Simulation summary

monoclinic SrFeO2Cl (C2/m) by r²SCAN+rVV10 (remark: not the ground state) → largest on-site spin moment 3.924 Bohr magnetons